{"compound": "NaAu2Cl3", "space_group": "I4/mmm", "method": "MS0", "remark": "doubtful: it relaxed to a cell whose proportions differ from the given one's by over 8%", "hole mass (harmonic mean over directions) [m_e]": 0.958}
{"compound": "BaSrAl3GaO8", "space_group": "P3", "method": "r²SCAN+D4", "energy of formation [eV per atom]": -3.14}
{"compound": "MoP2", "space_group": "Cmc21", "system": "+2% biaxial strain in the (100) plane, other dimensions held", "method": "r2SCAN", "remark": "without LO-TO splitting", "top optical phonon [cm⁻¹]": 503}
{"compound": "LaAl2In3Te6", "space_group": "Cm", "method": "r2SCAN", "energy of formation [eV per atom]": -0.60}